{"compound": "BaPdO3", "space_group": "C2/m, #12", "method": "r2SCAN", "calculated band gap [eV]": 1.78}
{"compound": "AgCoCl3", "space_group": "Cmc21", "system": "sheet, 1 layer", "method": "HSE06+D3", "remark": "not the ground state", "calculated band gap [eV]": 3.41}
{"compound": "CaSbO4", "space_group": "P-1, #2", "method": "vdW-DF-cx", "calculated band gap [eV]": 2.71}
{"compound": "ScAuZnAl", "space_group": "F-43m", "system": "(110) surface, 6.8 Å film", "method": "MGGAC", "calculated band gap [eV]": 0.00}
{"compound": "Zr2O2TeS", "space_group": "Cm", "method": "rev-vdW-DF2", "calculated band gap [eV]": 0.00}
{"compound": "Y2Ni2Cu3(100) surface", "space_group": "C2/m, #12", "system": "4.4 Å thick layer", "method": "PBEsol", "calculated band gap [eV]": 0.00}
{"compound": "Y4CSn2(100) surface", "space_group": "I4/mmm, #139", "system": "4.7 Å thick layer", "method": "HISS", "calculated band gap [eV]": 0.81}
{"compound": "Hf3Zr5C4S2O2", "space_group": "Pm", "method": "r2SCAN", "calculated band gap [eV]": 0.00}